Simulation summary

Compound & Functional & Adsorption energy of atomic oxygen at 1/4 monolayer coverage [eV] & Differential O adsorption energy from 1/4 to 1/2 ML [eV] & Energy of adsorption of additional oxygen from 1/2 up to 1 monolayer coverage [eV] & Φ(1/4 ML) − Φ(clean) [eV] & Perpendicular O–substrate stretch at θ = 1/4 ML [cm⁻¹] \\
\hline
O on Fe(110) under -1% strain & r²SCAN (VASP) & -3.61 & -2.35 & -1.36 & 0.28 & 492 \\